Simulation summary

Co1 Cu2 O3 in Pmmn; r2SCAN+U; rate of change of the band gap with pressure: 2.7 meV/GPa; calculated ∂Eg/∂(ln V): -0.27 eV; calculated rate of change of the minimum vertical gap with the natural logarithm of volume: 0.33 eV; normalized volume derivative of the magnetic moment, (V/M)(dM/dV): 0.16; incompressibility K: 98.3 GPa
F2 H1 N1 O4 S2 in P21; r2SCAN+rVV10; rate of change of the band gap with pressure: 55.7 meV/GPa; calculated ∂Eg/∂(ln V): -0.78 eV; calculated rate of change of the minimum vertical gap with the natural logarithm of volume: -0.74 eV; incompressibility K: 14.0 GPa
Ag1 Ca2 F6 in P-1; r²SCAN; rate of change of the band gap with pressure: -47.7 meV/GPa; calculated ∂Eg/∂(ln V): 3.28 eV; calculated rate of change of the minimum vertical gap with the natural logarithm of volume: 2.64 eV; normalized volume derivative of the magnetic moment, (V/M)(dM/dV): 0.15; incompressibility K: 68.8 GPa
Ge1 Rb1 Sc1 Se3 in P21/m; r2SCAN+rVV10; rate of change of the band gap with pressure: 11.3 meV/GPa; calculated ∂Eg/∂(ln V): -0.33 eV; calculated rate of change of the minimum vertical gap with the natural logarithm of volume: -0.59 eV; incompressibility K: 29.2 GPa
Ca2 Cu1 O8 Rh3 in Cm; r²SCAN; rate of change of the band gap with pressure: 12.7 meV/GPa; calculated ∂Eg/∂(ln V): -1.47 eV; calculated rate of change of the minimum vertical gap with the natural logarithm of volume: -1.80 eV; normalized volume derivative of the magnetic moment, (V/M)(dM/dV): -0.22; incompressibility K: 116 GPa
Cu1 F6 Ge1 in P-1; r²SCAN; rate of change of the band gap with pressure: -14.0 meV/GPa; calculated ∂Eg/∂(ln V): 0.46 eV; calculated rate of change of the minimum vertical gap with the natural logarithm of volume: 0.45 eV; normalized volume derivative of the magnetic moment, (V/M)(dM/dV): -0.02; incompressibility K: 32.7 GPa
CdI2-type SiS2; r2SCAN+rVV10; rate of change of the band gap with pressure: -9.9 meV/GPa; calculated ∂Eg/∂(ln V): 0.28 eV; calculated rate of change of the minimum vertical gap with the natural logarithm of volume: -0.04 eV; incompressibility K: 28.0 GPa
Mg3Ni3MnO8 in R-3m; r2SCAN+U; rate of change of the band gap with pressure: -5.0 meV/GPa; calculated ∂Eg/∂(ln V): 0.84 eV; calculated rate of change of the minimum vertical gap with the natural logarithm of volume: 0.94 eV; normalized volume derivative of the magnetic moment, (V/M)(dM/dV): 0.14; incompressibility K: 167 GPa
V4SiSe4S4 in F-43m; r²SCAN; rate of change of the band gap with pressure: -25.2 meV/GPa; calculated ∂Eg/∂(ln V): 1.38 eV; calculated rate of change of the minimum vertical gap with the natural logarithm of volume: 0.52 eV; normalized volume derivative of the magnetic moment, (V/M)(dM/dV): 1.45; incompressibility K: 54.6 GPa
F6 K3 N1 O3 Si1 in P63/mmc; r²SCAN; rate of change of the band gap with pressure: 18.2 meV/GPa; calculated ∂Eg/∂(ln V): -0.47 eV; calculated rate of change of the minimum vertical gap with the natural logarithm of volume: -0.47 eV; incompressibility K: 25.9 GPa
Cu2MgS2 in P-3m1; r²SCAN; rate of change of the band gap with pressure: 49.8 meV/GPa; calculated ∂Eg/∂(ln V): -4.53 eV; incompressibility K: 90.9 GPa
Ba1 Ge3 O9 Sn1 in P-6c2; r²SCAN; rate of change of the band gap with pressure: 60.3 meV/GPa; calculated ∂Eg/∂(ln V): -6.18 eV; calculated rate of change of the minimum vertical gap with the natural logarithm of volume: -6.33 eV; incompressibility K: 103 GPa